* Hf0.5Zr0.5O2 in the antipolar Pbca structure with a cation-site Ce doping level of 6.25%, epitaxially strained to the (111) plane of the polar phase at -2% biaxial strain, in its own lowest-energy orientation, single Hf15Zr15Ce2O64 SQS: r2SCAN+rVV10 mean Bader net atomic charge on cerium 2.41 e, mean Bader net atomic charge on hafnium 2.73 e, mean Bader net atomic charge on zirconium 2.69 e, mean Bader net atomic charge on oxygen -1.34 e
* amorphous 2:1:1 indium-gallium-zinc oxide, Zn atom (bonded to 4 O; 2.95 Å from the defect) at an O vacancy holding one H (charge +1; as H on metal; the missing O was bonded to 2 In, 1 Ga and 1 Zn; nearest metals In at 2.1 Å, Zn at 2.2 Å, In at 2.2 Å, Ga at 2.5 Å and Zn at 3.0 Å): r2SCAN meta-GGA (remark: such values missed their lab check; a learned potential made the glass) ⁶⁷Zn quadrupole coupling constant (C_Q) 22.8 MHz, asymmetry parameter η of the electric field gradient tensor 0.74
* Cd-doped GaAs (F-43m, 3.4×10²⁰ cm⁻³, 1.56% of Ga sites substituted), periodic charge-neutral doping, pristine r2SCAN lattice constants, SOC not included: TASK on r2SCAN geometries (remark: the same calculation in HSE06 missed its lab check) energy upshift ΔE of the fundamental absorption edge 0.223 eV, hole optical effective mass 0.410 m_0, unscreened plasma frequency 1.07 eV
* amorphous InGaZnO4, In atom (bonded to 5 O; 3.87 Å from the defect) at interstitial H (charge -1; as H on metal; nearest metals Ga at 1.7 Å, Zn at 1.7 Å, Ga at 3.0 Å, In at 3.3 Å and Ga at 3.4 Å): LAK on r2SCAN geometries (remark: such values missed their lab check, which had only other elements; a learned potential made the glass; the structure isn't a minimum in HSE06; usually not the lowest form at this charge) indium-115 quadrupolar coupling C_Q -231 MHz
* Pd adatom on a free-standing 1T-HfS2 monolayer containing a single top-layer S vacancy: HSE06+rVV10 on r2SCAN+rVV10 geometries (remark: not checked against measurements) top-to-bottom penetration barrier (Eb) from the as-landed adsorbed state 2.69 eV, energy barrier for penetration through the sheet from below, measured from the landing site 1.08 eV
* pristine (110) facet of GaP, reaction SiH4(g) → SiH3* + H* (dissociative adsorption; SiH3 goes to the P atom and H to the Ga atom) at two bonded surface atoms (bare Ga and bare P), cell area 1.25 nm²: r2SCAN+rVV10 (remark: charges from the smooth valence density) total Bader charge of the atoms that came from the gas (with the products adsorbed) 0.23 e
* the reaction Ru(EtCp)2* → Ru(cyclo[C(CHCH3)CHCHCHCH])(EtCp)* + H* on Ru(0001) precovered with 3.8 NH per nm², 1.59 nm² cell: harmonic transition-state theory on optB88-vdW//rev-vdW-DF2 (remark: the same calculation in rev-vdW-DF2 missed its lab check on clean surfaces' barriers; any barrier to entering the layer is left out; may be too fast, as any rise to the separated fragments isn't counted) log₁₀ of the reaction probability per gas-surface collision at 300 °C, without blocking by the layer -1.5
* N on O's site in amorphous In-Ga-Zn oxide (In:Ga:Zn = 1:1:4), at an O site originally bonded to Ga at 1.85 Å, Ga at 1.85 Å, Zn at 1.92 Å: HSE06 hybrid DFT (remark: a learned potential made the glass; not checked against measurements, and a related check on crystals missed; a single hole may be bound too weakly; one site in one model) effective correlation energy U_eff 0.19 eV